Simulation summary

LDA run on L12 MgAg3 finished: electronic DOS in a window of about ±0.2 eV centered on the Fermi energy = 0.277 states/eV per atom, average band velocity magnitude at EF = 13.01 10⁵ m/s